Simulation summary

Q: What does GFN1-xTB (tight binding) give for zirconium disulphide (space group I4_1/amd, tetragonal) (remark: doubtful: it relaxed to a cell whose proportions differ from the given one's by over 8%)?
A: The energy relative to the Fm-3m phase is -47.32 meV per atom.